Computed values

## triclinic CaFe2WSb(PO4)6 [P1]
r2SCAN+U results
bulk modulus B: 67 GPa

## trigonal Nb7S12F [P31m]
r2SCAN+rVV10 results
bulk modulus B: 31 GPa